Simulation summary

| compound | space group | case | functional | remark | near-Fermi-level density of states (DOS, window half-width ≈ 0.4 eV) [states/eV per atom] |
|---|---|---|---|---|---|
| Sc<sub>4</sub>PtAu<sub>3</sub> | Pmmm, orthorhombic | - | HISS | - | 0.453 |
| moncheite (platinum ditelluride) | - | antimony atom occupying a tellurium lattice site (SbTe), 1-in-18 replacement | rSCAN | - | 0.342 |
| Sr<sub>3</sub>Ti<sub>2</sub>AlO<sub>9</sub> | P-3m1, trigonal | tungsten atom occupying a titanium lattice site (WTi), 1-in-6 replacement | PBEsol+U | - | 0.254 |
| PtCu<sub>5</sub>Ni | P1, triclinic | - | LDA | - | 0.543 |
| La<sub>2</sub>YGaN | P4/mmm, tetragonal | neutral gallium antisite on the lanthanum site (GaLa), 30-atom supercell | LDA | - | 0.604 |
| NiCo<sub>2</sub>Ge<sub>2</sub> | Pmma, orthorhombic | - | WC | - | 0.728 |
| Hf<sub>3</sub>W<sub>3</sub>C<sub>4</sub>Si<sub>2</sub> | P3m1, trigonal | - | MS2 | - | 0.419 |
| La<sub>3</sub>AlO | Pm-3m, cubic | - | HSE06 | - | 0.489 |
| MgPt2Al | I4/mmm | In substituting for Mg, 1 in 8 | TASK | - | 0.293 |
| La3Ga3Ge | Imm2 | neutral Ga-on-Ge antisite, 35-atom cell | PBEsol | - | 0.771 |
| Mg<sub>2</sub>PtGaO<sub>6</sub> | R3, rhombohedral | - | BLYP | - | 0.449 |
| Sr<sub>2</sub>Pt<sub>3</sub>Sn | R-3m, rhombohedral | sodium atom occupying a strontium lattice site (NaSr), 1-in-8 replacement | r2SCAN | - | 0.401 |
| MgHf12In3 | P4/mmm | Zr substituting for Hf (site 4 of 5), 8.33% Zr | HSE03 | - | 0.738 |
| Sr2Pd4CuSi3 | P-4m2 | - | HISS | - | 0.405 |
| Zr<sub>3</sub>V<sub>2</sub>C<sub>5</sub> | C2/m, monoclinic | neutral zirconium antisite on the vanadium site (Zr<sub>V</sub>), 30-atom supercell | r2SCAN | - | 0.351 |
| TiTaB<sub>3</sub> | Cmcm, orthorhombic | - | HISS | - | 0.139 |
| Zr<sub>8</sub>C<sub>3</sub>N<sub>2</sub> | C2/m, monoclinic | neutral carbon monovacancy (VC) (site 1 of 2), 26-atom supercell | HSE06 | - | 0.423 |
| Ni5In3 | Cmmm | - | PBEsol | doubtful: the average over energy may be far from the value at the Fermi level itself, and can even change the other way | 0.576 |
| L12 NbRu<sub>3</sub> | Pm-3m, cubic | - | r2SCAN | - | 1.069 |
| Nb<sub>3</sub>Se<sub>4</sub> | P6<sub>3</sub>/m, hexagonal | tellurium atom occupying a selenium lattice site (TeSe) (6-fold site), 1-in-24 replacement | PBEsol | - | 0.423 |
| zeta′-Au<sub>5</sub>Sn | - | lithium atom occupying a gold lattice site (LiAu) (next to 10 Au and 2 Sn), 1-in-20 replacement | LDA | - | 0.282 |
| Ba<sub>3</sub>Mg<sub>4</sub>Zn<sub>4</sub> | I-42m, tetragonal | - | HSE06 | - | 0.725 |
| Hf<sub>3</sub>Rh<sub>4</sub>In | R-3m, rhombohedral | - | HISS | - | 0.474 |
| Hf<sub>3</sub>TaS<sub>2</sub>Se<sub>6</sub> | P2/m, monoclinic | - | r²SCAN+D3(BJ) | - | 0.283 |